formula  space group  functional  ΔEf [eV/atom]
LiInBr2  I4/mcm  r2SCAN+rVV10  -1.20
BaP2N4  P-31m  r²SCAN  -1.04